{"compound": "Ba3Sc2IrO9", "space_group": "Immm", "method": "DFT-r2SCAN", "maximum local magnetic moment [Bohr magnetons]": 1.10, "magnetization [T]": 0.00, "E(lowest non-FM order) − E(FM) [meV per magnetic atom]": -38}
{"compound": "Fe2Rh", "space_group": "I4/mmm", "method": "DFT-r2SCAN", "maximum local magnetic moment [Bohr magnetons]": 3.14, "magnetization [T]": 2.12, "absolute spin polarisation at the Fermi level [%]": 55, "E(lowest non-FM order) − E(FM) [meV per magnetic atom]": 158}
{"compound": "Ba2Cu3O5", "space_group": "Cmmm", "method": "r2SCAN+U", "maximum local magnetic moment [Bohr magnetons]": 0.57, "magnetization [T]": 0.00, "E(lowest non-FM order) − E(FM) [meV per magnetic atom]": -162}
{"compound": "MgNi2O3", "space_group": "Immm", "method": "r2SCAN+U", "maximum local magnetic moment [Bohr magnetons]": 1.67, "magnetization [T]": 0.00, "E(lowest non-FM order) − E(FM) [meV per magnetic atom]": -79}